* surface reaction CH<sub>2</sub>C(C)C(CH<sub>3</sub>)CO* + O* ⟶ CHC(C)C(CH<sub>3</sub>)CO* + OH* on the Ru(10-15) slab: harmonic transition-state theory on r2SCAN+rVV10//rev-vdW-DF2 (remark: the same calculation in rev-vdW-DF2 missed its lab check on barriers; the barrier may be far too high, as the path may not begin at the reactant's lowest pose) log10 of the forward rate coefficient in s⁻¹ per surface site at 200 °C, for unit coverages of the reactants -12.2, log10 of the forward rate coefficient in s⁻¹ per surface site at 300 °C, for unit coverages of the reactants -7.7, log10 of the forward rate coefficient in s⁻¹ per surface site at 400 °C, for unit coverages of the reactants -4.5, log₁₀(k_−1/s⁻¹), reverse step, per site with θ = 1 for each reacting adsorbate, T = 300 °C -3.2
* conversion of AlF* + H* to Al* + HF* over the molybdenum (321) surface: harmonic transition-state theory on r2SCAN+rVV10//rev-vdW-DF2 (remark: the same calculation in rev-vdW-DF2 missed its lab check on barriers) log10 of the forward rate coefficient in s⁻¹ per surface site at 200 °C, for unit coverages of the reactants -13.2, log10 of the forward rate coefficient in s⁻¹ per surface site at 300 °C, for unit coverages of the reactants -8.6, log10 of the forward rate coefficient in s⁻¹ per surface site at 400 °C, for unit coverages of the reactants -5.3, log₁₀(k_−1/s⁻¹), reverse step, per site with θ = 1 for each reacting adsorbate, T = 300 °C 9.7